Calculated properties

Q: What does DFT (r2SCAN) give for Al3B2P5 in Imm2?
A: The lattice constant a is 3.570 Å, the lattice constant b is 18.38 Å, the lattice constant c is 5.072 Å, the density is 2.569 g/cm³, the mean distance to the nearest neighbour is 2.122 Å and the mean distance from B to its 4 nearest neighbours is 2.060 Å.

Task: estimate the hybrid DFT (HSE06) result for Ac2MgO4 in I4/mmm, No. 139.
Answer: lattice constant a 3.945 Å, lattice constant c 13.09 Å, density 8.845 g/cm³, mean distance to the nearest neighbour 2.205 Å and shortest distance between two atoms 1.972 Å

Q: What does DFT (r2SCAN) give for Se substituting for O in Sn2OF5 in C2/m (1 in 4)?
A: The lattice constant a is 9.378 Å, the lattice constant b is 6.949 Å, the lattice constant c is 8.474 Å, the mean distance from the doped site to its 3 nearest neighbours is 2.532 Å and the change in volume per atom is 6.393 %.

Q: What does DFT-PBEsol give for Fe substituting for Co in CoAgCu6 in P4/mmm (1 in 4)?
A: The lattice constant a is 3.644 Å, the lattice constant c is 7.199 Å, the mean distance from the doped site to its 12 nearest neighbours is 2.529 Å and the change in volume per atom is 0.306 %.